First-principles data

AgGaSi2P4 [Pc]; r²SCAN+rVV10; magnetization M: 0.00 μB/atom
CdIn4Sn [Cmmm]; r2SCAN; magnetization M: 0.00 μB/atom
ZrV2 [I41/amd]; r2SCAN (remark: the magnetic order is undecided); magnetization M: 0.00 μB/atom
BiScTe2 [R-3m]; r2SCAN; magnetization M: 0.00 μB/atom
LaAg8In3 [I41/amd]; r2SCAN; magnetization M: 0.00 μB/atom
Sn5SbAs4 [R-3m]; r2SCAN; magnetization M: 0.00 μB/atom
TlCu3S2 [Pbcn]; r2SCAN; magnetization M: 0.00 μB/atom
Rb4Bi3SbF16 [P1]; PBEsol; magnetization M: 0.00 μB/atom
RaHg [Cmcm]; r2SCAN; magnetization M: 0.00 μB/atom
zircon-type YbVO4; r2SCAN (remark: the magnetic order is undecided); magnetization M: 0.00 μB/atom
Al2B2O [R-3m]; PBEsol; magnetization M: 0.00 μB/atom
PdPt3Th2Se8 [P-1]; r²SCAN+rVV10; magnetization M: 0.00 μB/atom
Ba4YBi2TaO12 [Cm]; r2SCAN; magnetization M: 0.00 μB/atom
MgSnGe2Se4 [P-4m2]; r²SCAN+rVV10; magnetization M: 0.00 μB/atom
MgTi3N4 [Cmmm]; r2SCAN; magnetization M: 0.00 μB/atom
La2MnO4 [P4_2/ncm]; r²SCAN+U; magnetization M: 0.00 μB/atom
TbReCo [Cmcm]; r2SCAN (remark: 4f moments left out); magnetization M: 0.00 μB/atom
CaCo2B2 [I4/mmm]; r2SCAN; magnetization M: 0.00 μB/atom
Ac2PbSe [Cmcm]; r²SCAN+rVV10; magnetization M: 0.00 μB/atom
YbMn4Be10As10 [C2/m]; r2SCAN; magnetization M: 0.00 μB/atom
ErWB4 [Pbam]; r2SCAN (remark: 4f moments left out); magnetization M: 0.00 μB/atom
Cs6TlMnO6 [P2_1/m]; r2SCAN (remark: the magnetic order is undecided); magnetization M: 0.00 μB/atom
InPSe2S2 [P-4]; r²SCAN+rVV10; magnetization M: 0.00 μB/atom
Y2Sc4Si6O21 [C2/m]; r2SCAN; magnetization M: 0.00 μB/atom